{"compound": "(10-10) rhombohedral Fe-Ga compound Fe6Ga surface", "space_group": "No. 166", "method": "r2SCAN", "work function Φ [eV]": 4.09}
{"compound": "tetragonal scandium hafnium nitride (Sc4HfN5)", "space_group": "No. 87", "system": "(001) face", "method": "r2SCAN", "work function Φ [eV]": 2.29}
{"compound": "(110) cubic Hf-Ta-Ru compound HfTaRu2 surface", "space_group": "No. 225", "method": "r2SCAN", "work function Φ [eV]": 4.50}
{"compound": "Nb21S8", "space_group": "I4/m", "system": "(310) surface", "method": "r2SCAN", "work function Φ [eV]": 3.54}